Simulation summary

We ran r²SCAN on a (110)-oriented tetragonal intermetallic Hf5Ru4In surface (P4/mmm, No. 123) (9.0 Å film) and found that its surface energy per unit area is 2.1 J/m².
When a neutral Mg-site vacancy (site 3 of 5) in hexagonal intermetallic Mg15Mn (P-6m2, No. 187) (48-atom cell, Mg-rich) is calculated with rMS-RPBEl (remark: doubtful: it includes the strain energy of another functional's geometry), the ΔEf is 0.8 eV.